Calculated properties

## In2AlGaSe4 [P1]
r2SCAN0 results
mixing energy relative to InAlSe2 and InGaSe2 in the P-1 structure: 1.339 meV per atom